At the HSE06@PBE level, SnGeSeTe (space group Pmn2₁, #31) (+1.5% uniaxial strain along [100], other dimensions held) shows a calculated lowest direct bandgap of 0.898 eV.